According to GGA-PBEsol, CoPt7 (space group Fm-3m) has a bulk modulus of 278 GPa.
According to r²SCAN, Ca2CoPt3 (space group C2/m) has a bulk modulus of 127 GPa.